Computed values

Sr3Bi2 (space group P-3m1); MS1 (remark: doubtful: it includes the strain energy of another functional's geometry); relative energy vs. the R-3 polymorph 28.17 meV/atom